{"formula": "TaScO4", "sg": "C2/m", "xc": "G0W0@r2SCAN (with r2SCAN's spin-orbit coupling added)", "calculated minimum direct band gap (G0W0+SOC) [eV]": 6.38, "calculated difference between the direct and fundamental band gaps (G0W0+SOC) [eV]": 0.00}
{"formula": "BiOS", "sg": "I4/mmm", "xc": "G0W0@r2SCAN (with r2SCAN's spin-orbit coupling added)", "calculated minimum direct band gap (G0W0+SOC) [eV]": 1.58, "calculated difference between the direct and fundamental band gaps (G0W0+SOC) [eV]": 0.56}
{"formula": "AgZnInTe3", "sg": "I-42d", "xc": "G0W0@r2SCAN (with r2SCAN's spin-orbit coupling added)", "calculated minimum direct band gap (G0W0+SOC) [eV]": 1.12, "calculated difference between the direct and fundamental band gaps (G0W0+SOC) [eV]": 0.00}
{"formula": "wurtzite-stannite SnHgAg2S4", "xc": "G0W0@r2SCAN (with r2SCAN's spin-orbit coupling added)", "calculated minimum direct band gap (G0W0+SOC) [eV]": 0.94, "calculated difference between the direct and fundamental band gaps (G0W0+SOC) [eV]": 0.00}
{"formula": "CaGeN2", "sg": "I-42d", "xc": "G0W0@r2SCAN (with r2SCAN's spin-orbit coupling added)", "calculated minimum direct band gap (G0W0+SOC) [eV]": 4.33, "calculated difference between the direct and fundamental band gaps (G0W0+SOC) [eV]": 0.00}
{"formula": "ZnCN2", "sg": "I-42d", "xc": "G0W0@r2SCAN (with r2SCAN's spin-orbit coupling added)", "calculated minimum direct band gap (G0W0+SOC) [eV]": 6.10, "calculated difference between the direct and fundamental band gaps (G0W0+SOC) [eV]": 0.43}
{"formula": "GaNbP2O12S", "sg": "Cc", "xc": "G0W0@r2SCAN (with r2SCAN's spin-orbit coupling added)", "calculated minimum direct band gap (G0W0+SOC) [eV]": 5.59, "calculated difference between the direct and fundamental band gaps (G0W0+SOC) [eV]": 0.00}
{"formula": "HfSe2S", "sg": "P21/m", "xc": "G0W0@r2SCAN (with r2SCAN's spin-orbit coupling added)", "calculated minimum direct band gap (G0W0+SOC) [eV]": 1.54, "calculated difference between the direct and fundamental band gaps (G0W0+SOC) [eV]": 0.18}
{"formula": "Ag2SiTeS2", "sg": "Imm2", "xc": "G0W0@r2SCAN (with r2SCAN's spin-orbit coupling added)", "calculated minimum direct band gap (G0W0+SOC) [eV]": 1.82, "calculated difference between the direct and fundamental band gaps (G0W0+SOC) [eV]": 0.00}
{"formula": "Y2NaNS2", "sg": "P-3m1", "xc": "G0W0@r2SCAN (with r2SCAN's spin-orbit coupling added)", "calculated minimum direct band gap (G0W0+SOC) [eV]": 3.21, "calculated difference between the direct and fundamental band gaps (G0W0+SOC) [eV]": 0.79}
{"formula": "CdZnS2", "sg": "P-4m2", "xc": "G0W0@r2SCAN (with r2SCAN's spin-orbit coupling added)", "calculated minimum direct band gap (G0W0+SOC) [eV]": 2.85, "calculated difference between the direct and fundamental band gaps (G0W0+SOC) [eV]": 0.00}
{"formula": "BeMgTe2", "sg": "I-42d", "xc": "G0W0@r2SCAN (with r2SCAN's spin-orbit coupling added)", "calculated minimum direct band gap (G0W0+SOC) [eV]": 3.28, "calculated difference between the direct and fundamental band gaps (G0W0+SOC) [eV]": 0.00}
{"formula": "GaYSe3", "sg": "Cmc21", "xc": "G0W0@r2SCAN (with r2SCAN's spin-orbit coupling added)", "calculated minimum direct band gap (G0W0+SOC) [eV]": 2.49, "calculated difference between the direct and fundamental band gaps (G0W0+SOC) [eV]": 0.00}
{"formula": "Pb2IBrF2", "sg": "P4mm", "xc": "G0W0@r2SCAN (with r2SCAN's spin-orbit coupling added)", "calculated minimum direct band gap (G0W0+SOC) [eV]": 3.42, "calculated difference between the direct and fundamental band gaps (G0W0+SOC) [eV]": 0.02}
{"formula": "Al2MgGeN4", "sg": "I-42m", "xc": "G0W0@r2SCAN (with r2SCAN's spin-orbit coupling added)", "calculated minimum direct band gap (G0W0+SOC) [eV]": 5.37, "calculated difference between the direct and fundamental band gaps (G0W0+SOC) [eV]": 0.00}
{"formula": "Zn4CdTe5", "sg": "I-4", "xc": "G0W0@r2SCAN (with r2SCAN's spin-orbit coupling added)", "calculated minimum direct band gap (G0W0+SOC) [eV]": 2.09, "calculated difference between the direct and fundamental band gaps (G0W0+SOC) [eV]": 0.00}
{"formula": "TaAgK2S4", "sg": "Fddd", "xc": "G0W0@r2SCAN (with r2SCAN's spin-orbit coupling added)", "calculated minimum direct band gap (G0W0+SOC) [eV]": 4.08, "calculated difference between the direct and fundamental band gaps (G0W0+SOC) [eV]": 0.00}
{"formula": "In2BaTe4", "sg": "Cccm", "xc": "G0W0@r2SCAN (with r2SCAN's spin-orbit coupling added)", "calculated minimum direct band gap (G0W0+SOC) [eV]": 2.12, "calculated difference between the direct and fundamental band gaps (G0W0+SOC) [eV]": 0.35}
{"formula": "Ta3O6N", "sg": "Cm", "xc": "G0W0@r2SCAN (with r2SCAN's spin-orbit coupling added)", "calculated minimum direct band gap (G0W0+SOC) [eV]": 3.96, "calculated difference between the direct and fundamental band gaps (G0W0+SOC) [eV]": 0.39}
{"formula": "MoBi6O12", "sg": "R-3", "xc": "G0W0@r2SCAN (with r2SCAN's spin-orbit coupling added)", "calculated minimum direct band gap (G0W0+SOC) [eV]": 3.04, "calculated difference between the direct and fundamental band gaps (G0W0+SOC) [eV]": 0.38}
{"formula": "SnIn2ZnP4", "sg": "I-4", "xc": "G0W0@r2SCAN (with r2SCAN's spin-orbit coupling added)", "calculated minimum direct band gap (G0W0+SOC) [eV]": 1.44, "calculated difference between the direct and fundamental band gaps (G0W0+SOC) [eV]": 0.00}
{"formula": "ScBiCa2O6", "sg": "P21/c", "xc": "G0W0@r2SCAN (with r2SCAN's spin-orbit coupling added)", "calculated minimum direct band gap (G0W0+SOC) [eV]": 4.43, "calculated difference between the direct and fundamental band gaps (G0W0+SOC) [eV]": 0.11}
{"formula": "Zn5SeS4", "sg": "R3m", "xc": "G0W0@r2SCAN (with r2SCAN's spin-orbit coupling added)", "calculated minimum direct band gap (G0W0+SOC) [eV]": 3.01, "calculated difference between the direct and fundamental band gaps (G0W0+SOC) [eV]": 0.00}
{"formula": "InSe2", "sg": "C2/m", "xc": "G0W0@r2SCAN (with r2SCAN's spin-orbit coupling added)", "calculated minimum direct band gap (G0W0+SOC) [eV]": 1.37, "calculated difference between the direct and fundamental band gaps (G0W0+SOC) [eV]": 0.35}